DFT results

With HSE06, we obtain for interstitial Hf in monoclinic HfO2 (P21/c) (charge -1, spin 1/2, about C1 symmetry, nucleus: Hf with 7 O at 2.03 to 2.27 Å, 5.09 Å from the atom with the most spin) (remark: hardly checked against measurements for such a metal; the orbital term is left out, and may be large; the isotropic part lacks core polarization) a ¹⁷⁷Hf principal hyperfine coupling constant (smallest in magnitude) of 10.4 MHz, a ¹⁷⁷Hf HFC principal value A_ii (second largest in magnitude) of 11.2 MHz and a ¹⁷⁷Hf A-tensor eigenvalue of largest magnitude of 11.6 MHz.